First-principles data

When monolayer GaSe-type AlSe on a polar monolayer of α-In2Se3-type Ga2Se3 (1×1 on 1×1 cells, the polar layer strained to fit, as the polar layer's dipole switches from away from GaSe-type AlSe to toward it) is calculated with HSE06-D3(BJ) on r²SCAN+rVV10 geometries (remark: not checked against measurements), the ΔE per unit area is 1.10 meV/Å² and the change in the vacuum electrostatic potential offset V_top − V_bottom is 2.658 V.
When the GaSe/Al2Se3 heterobilayer with polar α-In2Se3-type Al2Se3 (1×1 stacked on 1×1, lattice mismatch accommodated by straining the polar layer, when its dipole moment, initially directed away from GaSe, is reversed) is calculated with rev-vdW-DF2 (remark: not checked against measurements; sensitive to the choice of valence shells), the ΔE per unit area is 0.69 meV/Å².